DFT results

compound & case & method & remark & enthalpy barrier at 298 K with respect to the free reactants on the doublet potential energy surface [kJ mol⁻¹] \\
\hline
Ni(dmap)2 + CH$_3$ → Ni(CH$_3$N(CH$_3$)CH$_2$CH(CH$_2$)O)(dmap) + CH$_4$ in the gas phase & dmap: 1-dimethylamino-2-propoxide & r²SCAN-D4//ωB97X-D3(BJ) & the same calculation in ωB97M-V missed its lab check on activation energies & 38.5 \\